Computed values

DFT (r2SCAN) gives S substituting for Ti at the coincidence interface of C54 TiSi₂(001) with N-terminated wurtzite AlN(0001̄) (substituting on the most compressed Ti site, one solute atom per 0.79 nm², matched at 4:9 surface cells, rotated by 0.1°, AlN strained by 2.5% and 1.9%, with a the shortest axis and c the longest) (remark: not checked against measurements; an idealized interface, with no sites tried inside the AlN) an energy of the segregated solute minus that of the solute on a substitutional site in bulk TiSi₂ of -1.85 eV.